Calculations on In₈Al₄P₆Sb₃As₃ (No. 8) with DFT-HSE06 (remark: doubtful: it includes the strain energy of another functional's geometry) yield a formation energy referenced to the P3m1 phases of In₄Al₂P₃As₃ and In₄Al₂P₃Sb₃ of 4.081 meV/atom.